Simulation summary

[r²SCAN] 4H-SiC [P63mc], Si on C's site next to Si on C's site, 4H polytype, charge +1, Cs symmetry: average Si–Si bond length over 4 bonds to the defect Si = 2.177 Å, total magnetic moment (spin contribution) = 1 Bohr magnetons